Relaxed structures from a DFT study of these cases:
- an O vacancy with added H near the interface of Al2O3 on GaN(0001)
- an O vacancy near the interface of Al2O3 on GaN(0001)

They can include metastable forms and reference structures, such as a clean host or a free molecule. Learned potentials proposed many of the starting structures, and made any amorphous part.

A periodic cell (Al52Ga75H5N75O78, charge +3), relaxed in r2SCAN:
285
Lattice="11.4785 0 0 -0.4415 11.47 0 -0.3313 -0.3754 23.6772" pbc="T T T"
N 7.865 5.489 0.042
N 8.75 2.45 0.119
N 2.538 4.004 0.069
N 0.807 10.078 0.056
N 6.546 0.163 0.234
N 0.343 1.685 0.199
N 10.958 4.782 0.151
N 4.754 6.256 0.184
N 6.967 8.548 0.153
N 3.904 9.345 0.2
N 1.686 7.053 0.27
N 10.045 7.829 0.315
N 9.165 10.894 0.288
Ga 5.169 1.475 0.673
Ga 2.165 2.195 0.7
Ga 7.362 3.732 0.683
Ga 10.481 3.002 0.787
Ga 4.32 4.457 0.756
Ga 1.235 5.234 0.814
Ga 9.575 6 0.822
Ga 6.562 6.745 0.781
Ga 3.481 7.559 0.837
Ga 5.671 9.82 0.827
Ga 2.555 10.62 0.755
Ga 10.976 11.334 0.808
Ga 8.303 0.726 0.857
Ga 0.346 8.347 0.852
Ga 8.685 9.087 0.892
N 5.19 1.44 2.663
N 2.115 2.203 2.675
N 10.504 2.971 2.737
N 7.399 3.726 2.682
N 4.31 4.483 2.721
N 6.535 6.782 2.742
N 2.546 10.619 2.718
N 8.29 0.69 2.784
N 1.231 5.256 2.76
N 9.612 6.01 2.772
N 3.439 7.554 2.773
N 0.355 8.323 2.788
N 8.723 9.089 2.816
N 5.652 9.85 2.764
N 10.957 11.372 2.75
Ga 3.436 0.937 3.333
Ga 5.644 3.211 3.332
Ga 6.51 0.18 3.361
Ga 0.357 1.696 3.356
Ga 8.727 2.481 3.373
Ga 2.553 3.972 3.365
Ga 10.944 4.747 3.395
Ga 7.841 5.494 3.371
Ga 4.768 6.265 3.36
Ga 1.675 7.036 3.4
Ga 10.055 7.8 3.394
Ga 6.957 8.564 3.406
Ga 3.877 9.352 3.367
Ga 0.798 10.108 3.4
Ga 9.178 10.881 3.396
N 6.518 0.177 5.317
N 3.424 0.939 5.299
N 0.345 1.693 5.324
N 8.738 2.468 5.338
N 5.644 3.223 5.301
N 2.539 3.982 5.341
N 7.847 5.512 5.334
N 4.762 6.282 5.324
N 3.874 9.35 5.325
N 9.176 10.873 5.349
N 10.943 4.748 5.367
N 1.664 7.034 5.361
N 10.054 7.8 5.356
N 6.964 8.58 5.356
N 0.782 10.101 5.351
Ga 5.189 1.444 5.929
Ga 4.32 4.495 5.924
Ga 3.439 7.563 5.935
Ga 2.552 10.626 5.939
Ga 11.379 -0.087 5.967
Ga 8.285 0.677 5.952
Ga 2.101 2.194 5.962
Ga 10.504 2.958 5.972
Ga 7.403 3.732 5.953
Ga 1.224 5.256 5.986
Ga 9.605 6.019 5.973
Ga 6.529 6.792 5.954
Ga 0.337 8.314 5.966
Ga 8.736 9.087 5.971
Ga 5.641 9.867 5.952
N -0.099 -0.097 7.932
N 8.29 0.668 7.917
N 5.176 1.449 7.883
N 2.087 2.197 7.947
N 7.406 3.734 7.918
N 4.314 4.508 7.89
N 6.533 6.811 7.916
N 3.432 7.572 7.902
N 0.333 8.305 7.94
N 8.748 9.081 7.937
N 5.642 9.883 7.914
N 2.545 10.627 7.892
N 10.513 2.951 7.957
N 1.214 5.264 8.019
N 9.6 6.014 7.956
Ga 6.511 0.211 8.54
Ga 3.432 0.924 8.537
Ga 8.728 2.444 8.535
Ga 5.63 3.218 8.498
Ga 2.581 3.967 8.514
Ga 4.764 6.299 8.492
Ga 1.688 7.085 8.53
Ga 6.966 8.611 8.531
Ga 3.875 9.366 8.504
Ga 0.793 10.098 8.516
Ga 0.332 1.654 8.602
Ga 10.89 4.734 8.563
Ga 7.822 5.519 8.556
Ga 10.047 7.795 8.575
Ga 9.173 10.869 8.565
N 5.609 3.232 10.441
N 4.761 6.318 10.434
N 6.484 0.282 10.502
N 3.398 0.925 10.501
N 8.739 2.455 10.481
N 2.584 3.99 10.548
N 7.788 5.521 10.543
N 6.956 8.657 10.492
N 3.867 9.378 10.452
N 0.818 10.04 10.463
N 9.18 10.861 10.53
N 0.32 1.599 10.624
N 1.703 7.069 10.613
N 10.05 7.759 10.567
N 10.898 4.732 10.657
Ga 1.225 5.259 10.8
Ga 7.374 3.693 11.041
Ga 5.618 9.969 11.041
Ga 2.099 2.186 11.11
Ga 4.388 4.55 11.058
Ga 6.489 6.864 11.094
Ga 3.518 7.621 11.099
Ga 0.32 8.314 11.128
Ga 8.727 9.102 11.136
Ga 2.543 10.605 11.11
Ga 8.273 0.677 11.185
Ga 5.114 1.511 11.169
Ga 10.463 2.888 11.165
Ga 9.505 6.003 11.23
Ga -0.533 11.202 11.213
H 8.323 0.627 12.727
O 7.272 3.285 12.857
O 4.851 4.756 12.901
O 6.515 7.312 12.913
O 3.987 7.608 12.918
O 5.314 10.171 12.866
O -0.223 10.263 12.901
O 4.638 1.933 12.992
O 1.875 2.396 12.956
O 8.939 8.911 12.987
O 2.517 10.71 12.986
O 10.34 2.8 13.103
O 9.136 6.159 13.135
H 10.675 7.027 13.086
O 0.065 7.514 13.197
Al 5.336 8.605 13.723
Al 5.606 3.276 13.765
Al 4.165 6.092 13.811
Al 8.073 7.571 13.75
Al 0.403 2.414 13.944
Al 8.653 2.842 13.907
Al 4.039 10.991 14
Al 10.381 9.195 14.149
Al 1.085 10.913 14.111
Al 3.053 2.239 14.332
O 0.174 0.722 14.446
O 2.507 6.034 14.472
Al 0.848 6.531 14.498
O -0.241 5.185 14.776
O 8.628 1.314 14.861
Al 9.429 5.681 14.932
O 6.85 8.558 14.901
O 4.167 3.485 14.998
O 4.298 9.462 14.975
O 3.045 0.541 15.057
O 5.488 0.542 15.057
O 8.956 4.01 15.141
O 9.607 7.634 15.109
O 6.687 2.959 15.214
O 0.627 9.517 15.18
Al 10.133 0.508 15.347
O 1.474 2.773 15.339
O 9.377 10.257 15.291
O 4.791 6.6 15.4
Al 6.997 1.167 15.645
O 7.514 5.955 15.611
Al 7.874 9.6 15.982
Al 2.988 6.546 16.204
Al 6.423 7.253 16.198
Al 7.462 4.218 16.274
O 0.933 6.756 16.315
Al 4.54 0.859 16.595
Al 0.021 5.202 16.579
O 7.131 11.032 16.561
O 10.628 1.577 16.683
Al 4.344 3.923 16.717
O 2.732 8.22 16.749
Al 4.146 9.245 16.691
Al 1.012 8.857 16.822
Al 0.861 2.208 16.895
O 9.874 5.828 16.902
Al 9.559 7.578 17.092
O 7.923 8.228 17.096
O 6.181 1.477 17.267
O 3.791 2.342 17.32
O 3.179 5.181 17.32
O 5.936 4.498 17.358
O 5.348 8.1 17.392
O 10.786 8.805 17.421
O 0.307 3.781 17.531
O 4.031 10.79 17.522
O 8.585 3.815 17.709
Al 9.607 2.419 17.911
Al 7.149 0.341 18.104
O 1.607 1.409 18.252
O 1.542 9.767 18.405
O 8.622 1.106 18.572
Al 9.079 5.306 18.73
O 9.647 7.133 18.972
Al 3.349 2.304 19.075
Al 5.069 7.678 19.107
Al 10.35 9.371 19.068
Al 1.614 -0.091 19.215
Al 5.892 4.624 19.208
O -0.577 11.064 19.232
Al 2.902 5.347 19.326
O 4.628 5.996 19.341
O 1.593 6.636 19.317
O 8.739 10.102 19.326
O 5.967 10.781 19.305
O 10.616 2.232 19.369
O 2.181 3.687 19.405
O 3.739 8.809 19.437
Al 0.347 3.531 19.458
O 10.703 4.951 19.48
Al 4.159 10.629 19.453
O 3.45 0.549 19.635
Al 1.926 8.427 19.64
Al 9.922 0.525 19.658
O 4.855 3.236 19.675
O 7.544 5.155 19.692
Al -0.252 6.671 19.85
O 6.519 8.072 19.942
Al 7.184 9.643 19.868
O 0.084 8.491 20.067
O 1.166 11.129 21.122
O 6.761 2.074 21.326
O 0.532 3.626 21.329
O 3.027 5.187 21.284
O 9.354 0.644 21.368
O 4 10.583 21.369
O 3.402 2.278 21.511
O 5.8 4.776 21.513
O 2.029 8.591 21.462
Al 5.269 2.927 21.569
O 8.976 3.851 21.586
O 10.779 6.323 21.58
O 7.294 9.736 21.63
Al 3.178 0.433 21.699
Al 7.605 5.122 21.666
O 8.031 6.906 21.725
O 4.836 7.623 21.724
O 10.053 9.266 21.767
Al 0.483 9.561 21.803
Al 8.362 2.134 21.918
Al 2.252 3.662 21.854
Al 6.643 8.059 21.901
Al 10.606 4.523 21.961
Al 4.471 5.888 22.008
Al 3.653 8.961 22.029
Al 8.794 10.49 22.148
Al 9.624 7.532 22.173
H 6.25 -0.244 22.89
H -0.015 1.294 22.856
H 1.356 6.705 22.926
N 5.269 2.857 23.639
N 3.098 0.506 23.653

A periodic cell (Al52Ga75H5N75O78, net moment 1 μB), relaxed in r2SCAN:
285
Lattice="11.4785 0 0 -0.4415 11.47 0 -0.3313 -0.3754 23.6772" pbc="T T T"
N 7.859 5.495 0.03
N 0.79 10.083 0.027
N 8.734 2.453 0.097
N 2.526 3.997 0.076
N 10.947 4.784 0.119
N 6.961 8.55 0.142
N 6.535 0.167 0.221
N 0.333 1.684 0.178
N 4.75 6.259 0.162
N 1.682 7.055 0.241
N 3.902 9.357 0.187
N 10.04 7.83 0.282
N 9.152 10.884 0.28
Ga 5.157 1.48 0.665
Ga 2.155 2.187 0.692
Ga 7.351 3.735 0.664
Ga 4.312 4.463 0.743
Ga 2.542 10.621 0.735
Ga 8.295 0.729 0.84
Ga 10.469 3.004 0.755
Ga 1.221 5.235 0.791
Ga 9.57 6.001 0.795
Ga 6.554 6.746 0.766
Ga 3.479 7.564 0.81
Ga 0.339 8.351 0.822
Ga 5.668 9.824 0.818
Ga 10.964 11.334 0.787
Ga 8.68 9.079 0.877
N 5.181 1.44 2.655
N 2.108 2.197 2.66
N 10.495 2.968 2.705
N 7.39 3.726 2.665
N 4.305 4.485 2.704
N 1.223 5.257 2.732
N 9.604 6.011 2.743
N 6.526 6.784 2.724
N 3.434 7.556 2.745
N 2.537 10.619 2.697
N 10.949 11.374 2.726
N 8.281 0.691 2.766
N 0.349 8.327 2.756
N 8.716 9.088 2.797
N 5.645 9.852 2.753
Ga 3.428 0.934 3.332
Ga 0.348 1.697 3.344
Ga 5.637 3.212 3.327
Ga 2.547 3.971 3.347
Ga 4.76 6.267 3.349
Ga 6.502 0.182 3.359
Ga 8.72 2.483 3.361
Ga 10.934 4.744 3.37
Ga 7.833 5.494 3.354
Ga 1.668 7.038 3.379
Ga 10.05 7.799 3.374
Ga 6.949 8.564 3.397
Ga 3.865 9.353 3.356
Ga 0.791 10.112 3.385
Ga 9.173 10.883 3.381
N 6.509 0.176 5.31
N 3.418 0.933 5.29
N 0.341 1.695 5.3
N 8.731 2.468 5.317
N 5.638 3.22 5.29
N 2.54 3.975 5.304
N 10.93 4.741 5.321
N 7.837 5.51 5.307
N 4.755 6.281 5.303
N 1.658 7.035 5.326
N 10.048 7.801 5.321
N 6.955 8.58 5.339
N 3.86 9.35 5.306
N 0.778 10.109 5.327
N 9.175 10.88 5.326
Ga 8.282 0.678 5.949
Ga 5.178 1.444 5.941
Ga 4.31 4.495 5.925
Ga 6.522 6.788 5.95
Ga 3.43 7.561 5.932
Ga 11.38 -0.08 5.968
Ga 2.097 2.196 5.963
Ga 10.5 2.958 5.97
Ga 7.399 3.732 5.953
Ga 1.215 5.244 5.957
Ga 9.601 6.015 5.951
Ga 0.331 8.321 5.95
Ga 8.734 9.091 5.953
Ga 5.624 9.862 5.95
Ga 2.543 10.625 5.956
N -0.091 -0.083 7.918
N 8.284 0.667 7.9
N 5.167 1.447 7.889
N 2.089 2.197 7.925
N 10.508 2.944 7.931
N 7.405 3.734 7.908
N 4.309 4.509 7.875
N 1.201 5.233 7.917
N 9.594 6.01 7.901
N 6.531 6.809 7.9
N 3.424 7.564 7.88
N 0.325 8.32 7.893
N 8.748 9.095 7.899
N 5.617 9.871 7.9
N 2.537 10.626 7.903
Ga 6.507 0.193 8.533
Ga 8.732 2.445 8.542
Ga 5.626 3.225 8.508
Ga 2.562 3.975 8.538
Ga 4.76 6.297 8.497
Ga 1.648 7.041 8.486
Ga 10.047 7.788 8.544
Ga 6.972 8.616 8.507
Ga 3.849 9.349 8.534
Ga 3.412 0.93 8.575
Ga 0.343 1.67 8.625
Ga 10.894 4.74 8.562
Ga 7.833 5.524 8.563
Ga 0.778 10.097 8.555
Ga 9.186 10.879 8.559
N 5.621 3.237 10.443
N 4.776 6.325 10.445
N 1.646 7.003 10.418
N 6.985 8.675 10.444
N 6.489 0.23 10.473
N 3.392 0.932 10.532
N 8.737 2.444 10.481
N 2.598 3.979 10.504
N 10.861 4.736 10.54
N 7.797 5.532 10.537
N 10.029 7.757 10.487
N 3.829 9.336 10.497
N 0.788 10.071 10.493
N 9.211 10.887 10.508
N 0.345 1.644 10.629
Ga 1.201 5.219 10.976
Ga 3.392 7.533 11.018
Ga 5.613 9.916 11.048
Ga 5.154 1.483 11.135
Ga 7.386 3.707 11.056
Ga 4.376 4.549 11.079
Ga 6.513 6.894 11.078
Ga 8.779 9.114 11.082
Ga 8.273 0.659 11.172
Ga 2.115 2.225 11.229
Ga 10.474 2.929 11.158
Ga 0.33 8.275 11.171
Ga 2.51 10.61 11.177
Ga 9.541 6.03 11.251
Ga -0.517 11.274 11.269
H 8.306 0.567 12.707
O 1.138 5.133 12.825
O 3.248 7.102 12.849
O 6.54 7.502 12.845
O 7.318 3.283 12.865
O 4.886 4.705 12.929
O 9.101 8.967 12.931
O 5.285 10.078 12.862
O 4.891 1.708 12.973
O 2.505 10.861 13.047
O 1.86 2.546 13.069
O 10.416 3.042 13.081
O 9.039 6.165 13.112
O -0.288 10.726 13.096
Al 1.643 6.609 13.636
Al 8.157 7.678 13.688
Al 5.636 3.179 13.756
Al 8.754 2.913 13.868
Al 0.501 3.759 13.868
Al 4.189 5.992 13.948
Al 5.445 8.628 13.931
Al 4.12 11.146 13.901
H 0.562 7.683 14.007
Al 10.466 9.345 14.162
Al 1.123 11.156 14.274
Al 2.798 2.414 14.581
O 8.677 1.364 14.769
O -0.301 5.065 14.885
Al 9.467 5.732 14.855
O 2.672 5.922 14.926
O 5.133 7.055 14.943
O 7.02 8.741 14.887
O 4.217 9.539 14.938
O 4.166 3.51 14.996
O 5.609 0.469 15.092
O 3.119 0.718 15.143
O 8.899 4.072 15.129
O 9.646 7.671 15.084
O 0.441 0.812 15.179
O 0.652 9.675 15.223
O 6.656 2.974 15.259
O 9.416 10.325 15.272
Al 10.166 0.574 15.382
O 1.389 3.145 15.43
O 7.5 6.006 15.643
Al 7.067 1.217 15.665
Al 7.972 9.715 16.043
Al 6.524 7.382 16.14
Al 7.466 4.273 16.262
Al 4.545 0.835 16.533
Al -0.154 5.038 16.635
Al 2.407 6.417 16.583
Al 4.032 9.171 16.619
Al 0.634 1.987 16.67
Al 4.351 3.924 16.734
O 7.287 11.165 16.652
O 2.565 8.188 16.762
O 10.341 1.44 16.881
O 9.726 5.833 16.941
Al 0.962 9.08 16.861
O 0.753 6.436 17.025
Al 9.616 7.603 17.012
O 7.97 8.296 17.107
O 6.147 1.485 17.278
O 3.796 2.338 17.28
O 5.3 8.063 17.325
O 5.92 4.54 17.352
O 10.755 8.9 17.417
O 3.254 5.164 17.491
O 3.977 10.744 17.469
O -0.037 3.539 17.555
O 8.512 3.83 17.752
O 1.527 1.373 18.121
Al 9.596 2.494 18.056
Al 7.149 0.436 18.164
O 1.555 9.828 18.447
Al 9.056 5.368 18.685
O 8.509 1.244 18.817
Al 3.278 2.302 18.971
O 9.696 7.227 18.996
Al 5.066 7.681 19.052
Al 10.264 9.292 19.11
Al 1.537 -0.047 19.198
Al 5.891 4.643 19.184
O 8.677 10.132 19.339
O 5.905 10.812 19.28
O -0.627 11.006 19.301
Al 0.308 3.481 19.423
O 2.124 3.654 19.382
Al 2.948 5.293 19.401
O 4.663 6.02 19.442
O 3.739 8.807 19.416
Al 4.094 10.643 19.365
O 10.596 2.188 19.538
O 10.686 4.957 19.469
O 1.697 6.627 19.497
O 3.397 0.587 19.604
Al 9.881 0.506 19.689
O 4.793 3.281 19.657
O 7.532 5.208 19.694
Al 1.942 8.432 19.653
Al -0.187 6.659 19.804
O 6.495 8.101 19.919
Al 7.114 9.691 19.863
O 0.116 8.494 20.065
O 1.58 -0.294 21.129
O 6.723 2.072 21.326
O 0.532 3.638 21.33
O 3.06 5.117 21.312
O 3.979 10.609 21.328
O 9.328 0.622 21.419
O 3.405 2.274 21.546
Al 5.236 2.935 21.545
O 5.81 4.761 21.529
O 2.036 8.645 21.472
O 8.955 3.853 21.575
Al 7.6 5.128 21.641
O 10.785 6.324 21.554
O 7.246 9.751 21.631
Al 3.165 0.446 21.672
O 8.017 6.918 21.714
O 4.832 7.64 21.74
O 10.025 9.259 21.726
Al 0.473 9.584 21.76
Al 8.34 2.126 21.885
Al 2.235 3.632 21.866
Al 10.597 4.527 21.915
Al 6.629 8.066 21.882
Al 4.488 5.891 21.978
Al 3.662 8.994 22.013
Al 9.625 7.524 22.133
Al 8.765 10.472 22.142
H -0.02 1.288 22.834
H 6.237 -0.236 22.877
H 1.347 6.706 22.898
N 3.089 0.504 23.643
N 5.258 2.86 23.639

A periodic cell (Al52Ga75H5N75O78, charge -1), relaxed in r2SCAN:
285
Lattice="11.4785 0 0 -0.4415 11.47 0 -0.3313 -0.3754 23.6772" pbc="T T T"
N 7.867 5.491 0.027
N 0.794 10.084 0.019
N 8.745 2.447 0.094
N 2.531 3.994 0.079
N 10.958 4.781 0.098
N 4.755 6.258 0.142
N 6.967 8.548 0.134
N 6.543 0.166 0.216
N 0.34 1.681 0.175
N 1.69 7.055 0.232
N 3.907 9.359 0.173
N 10.051 7.825 0.271
N 9.156 10.877 0.273
Ga 5.16 1.476 0.66
Ga 2.162 2.183 0.695
Ga 10.48 3.006 0.749
Ga 7.361 3.73 0.658
Ga 4.319 4.466 0.739
Ga 2.546 10.619 0.73
Ga 8.305 0.725 0.838
Ga 1.225 5.237 0.784
Ga 9.584 5.997 0.786
Ga 6.559 6.743 0.755
Ga 3.489 7.564 0.798
Ga 0.347 8.352 0.814
Ga 5.673 9.821 0.81
Ga 10.968 11.331 0.783
Ga 8.689 9.071 0.871
N 5.191 1.439 2.65
N 2.119 2.197 2.662
N 10.51 2.97 2.702
N 7.403 3.725 2.659
N 4.316 4.488 2.699
N 1.235 5.261 2.726
N 9.621 6.011 2.735
N 6.538 6.784 2.715
N 3.446 7.559 2.736
N 0.362 8.328 2.749
N 5.656 9.852 2.746
N 2.547 10.62 2.693
N 10.961 11.372 2.725
N 8.295 0.689 2.764
N 8.731 9.086 2.793
Ga 3.439 0.932 3.335
Ga 0.36 1.695 3.35
Ga 5.648 3.213 3.323
Ga 2.557 3.974 3.348
Ga 7.849 5.497 3.347
Ga 4.771 6.271 3.347
Ga 6.514 0.182 3.357
Ga 8.736 2.483 3.357
Ga 10.95 4.746 3.375
Ga 1.681 7.042 3.38
Ga 10.068 7.799 3.377
Ga 6.964 8.565 3.394
Ga 3.876 9.354 3.359
Ga 0.803 10.11 3.391
Ga 9.188 10.88 3.387
N 6.527 0.18 5.304
N 3.433 0.935 5.292
N 0.358 1.692 5.306
N 8.752 2.47 5.311
N 5.653 3.223 5.283
N 2.551 3.982 5.303
N 10.953 4.747 5.324
N 7.861 5.516 5.297
N 4.77 6.288 5.298
N 1.676 7.041 5.324
N 10.074 7.805 5.322
N 6.977 8.586 5.333
N 3.876 9.357 5.307
N 0.795 10.106 5.33
N 9.197 10.88 5.332
Ga 5.195 1.446 5.943
Ga 7.418 3.737 5.942
Ga 4.323 4.5 5.922
Ga 6.542 6.793 5.943
Ga 3.443 7.567 5.944
Ga -0.074 -0.086 5.99
Ga 8.3 0.68 5.95
Ga 2.115 2.203 5.969
Ga 10.52 2.963 5.973
Ga 1.236 5.259 5.979
Ga 9.624 6.024 5.96
Ga 0.356 8.32 5.98
Ga 8.76 9.088 5.966
Ga 5.644 9.866 5.952
Ga 2.554 10.627 5.973
N -0.057 -0.092 7.941
N 8.305 0.673 7.898
N 5.185 1.451 7.887
N 2.111 2.208 7.926
N 10.532 2.953 7.929
N 7.428 3.742 7.888
N 4.322 4.515 7.864
N 1.23 5.26 7.939
N 9.625 6.023 7.904
N 6.557 6.814 7.883
N 3.444 7.578 7.884
N 0.362 8.315 7.918
N 8.784 9.09 7.909
N 5.645 9.879 7.896
N 2.545 10.631 7.918
Ga 6.525 0.201 8.542
Ga 8.751 2.455 8.533
Ga 5.647 3.239 8.494
Ga 4.782 6.307 8.488
Ga 6.999 8.617 8.508
Ga 3.873 9.364 8.541
Ga 3.429 0.935 8.586
Ga 0.367 1.675 8.626
Ga 2.578 3.987 8.553
Ga 10.924 4.753 8.575
Ga 7.863 5.532 8.552
Ga 1.687 7.062 8.577
Ga 10.095 7.79 8.601
Ga 0.803 10.071 8.634
Ga 9.208 10.881 8.56
N 5.648 3.261 10.414
N 4.809 6.329 10.409
N 7.013 8.673 10.438
N 6.507 0.246 10.484
N 3.408 0.944 10.541
N 8.753 2.458 10.47
N 2.608 3.989 10.518
N 10.898 4.75 10.543
N 7.835 5.534 10.511
N 1.725 7.033 10.515
N 10.091 7.759 10.534
N 3.865 9.381 10.483
N 9.229 10.896 10.503
N 0.366 1.661 10.62
N 0.813 10.021 10.577
Ga 7.405 3.727 11.043
Ga 1.238 5.258 11.025
Ga 5.649 9.919 11.044
Ga 5.171 1.521 11.145
Ga 10.489 2.945 11.135
Ga 4.393 4.565 11.058
Ga 6.541 6.876 11.066
Ga 3.486 7.582 11.082
Ga 8.816 9.108 11.069
Ga 8.298 0.671 11.16
Ga 2.136 2.237 11.236
Ga 2.532 10.622 11.2
Ga -0.488 11.285 11.243
Ga 9.565 6.037 11.259
Ga 0.379 8.197 11.517
H 8.33 0.625 12.695
O 6.63 7.401 12.828
O 4.879 1.896 12.92
O 7.323 3.389 12.87
O 4.785 4.754 12.906
O 1.073 5.108 12.855
O 3.889 7.473 12.887
O 9.106 9.016 12.925
O 5.357 9.978 12.864
O 1.827 2.522 13.093
O 10.381 3.032 13.068
O 9.063 6.144 13.12
O -0.275 10.858 13.077
O 2.563 10.907 13.096
Al 5.606 3.293 13.729
Al 8.188 7.7 13.671
Al 0.462 3.68 13.816
Al 5.307 8.356 13.794
Al 8.724 2.911 13.865
Al 4.043 6.029 13.925
Al 4.189 10.871 13.897
Al 0.875 6.465 14.024
Al 10.529 9.438 14.064
Al 1.567 -0.156 14.278
Al 2.764 2.505 14.622
O 8.604 1.351 14.751
O -0.312 5.195 14.829
O 2.492 6.036 14.802
Al 9.333 5.726 14.905
O 6.951 8.636 14.857
O 4.228 9.402 14.944
O 5.469 0.462 15.023
O 4.124 3.603 15.008
O 5.113 6.853 15.03
O 0.322 0.926 15.11
H 0.556 7.606 15.084
O 9.529 7.621 15.09
O 6.62 2.978 15.236
O 8.96 4.004 15.184
O 0.654 9.847 15.208
O 9.395 10.292 15.23
O 2.94 0.839 15.264
Al 10.081 0.55 15.375
O 1.296 3.233 15.439
Al 6.967 1.18 15.591
O 7.516 5.922 15.685
Al 7.923 9.646 15.959
Al 6.493 7.312 16.115
Al 7.46 4.207 16.302
Al 4.438 0.835 16.498
Al 2.373 6.402 16.528
Al 0.566 1.947 16.648
Al -0.179 4.943 16.613
Al 4.017 9.117 16.629
O 7.22 11.109 16.557
Al 4.377 3.957 16.739
O 2.518 8.164 16.789
Al 0.953 9.115 16.783
O 10.283 1.321 16.919
O 9.739 5.802 16.944
Al 9.58 7.579 16.986
O 7.943 8.281 17.103
O 6.099 1.433 17.212
O 0.82 6.169 17.197
O 3.794 2.376 17.288
O 5.289 8.032 17.331
O 5.944 4.503 17.398
O 10.773 8.838 17.379
O 3.936 10.724 17.429
O -0.166 3.448 17.541
O 3.314 5.217 17.454
O 8.501 3.798 17.782
Al 7.125 0.387 18.082
O 1.479 1.371 18.098
Al 9.578 2.451 18.052
O 1.536 9.841 18.421
Al 9.065 5.344 18.689
O 8.462 1.195 18.794
Al 3.302 2.323 18.979
O 9.696 7.197 18.985
Al 5.056 7.665 19.05
Al 10.267 9.268 19.067
Al 1.514 -0.044 19.172
Al 5.897 4.633 19.217
O 5.889 10.78 19.23
O 2.11 3.665 19.323
O 8.674 10.096 19.32
Al 4.075 10.64 19.326
O -0.643 10.983 19.284
Al 0.293 3.43 19.406
Al 2.927 5.308 19.361
O 3.73 8.806 19.401
O 10.686 4.918 19.492
O 4.658 6.007 19.471
O 1.711 6.642 19.543
O 3.385 0.593 19.574
O 10.555 2.152 19.555
Al 1.927 8.445 19.625
Al 9.846 0.464 19.664
O 4.805 3.263 19.677
O 7.543 5.201 19.709
Al -0.171 6.637 19.772
Al 7.103 9.675 19.838
O 6.486 8.084 19.919
O 0.105 8.487 20.045
O 1.566 -0.281 21.113
O 6.726 2.062 21.341
O 0.542 3.596 21.319
O 3.055 5.093 21.301
O 3.972 10.616 21.305
O 9.312 0.599 21.405
O 3.396 2.266 21.535
O 5.817 4.754 21.526
O 10.798 6.317 21.539
O 2.028 8.67 21.453
Al 5.239 2.926 21.552
O 8.958 3.841 21.576
Al 7.611 5.122 21.642
O 7.238 9.747 21.611
Al 3.155 0.443 21.656
O 8.023 6.915 21.714
O 4.825 7.642 21.735
O 10.027 9.253 21.728
Al 0.464 9.59 21.742
Al 8.349 2.113 21.877
Al 2.235 3.622 21.874
Al 10.608 4.516 21.879
Al 4.482 5.886 21.946
Al 6.629 8.061 21.87
Al 3.656 9 21.994
Al 9.638 7.514 22.119
Al 8.759 10.457 22.133
H -0.008 1.286 22.831
H 6.247 -0.234 22.872
H 1.351 6.705 22.889
N 3.093 0.502 23.636
N 5.261 2.857 23.637
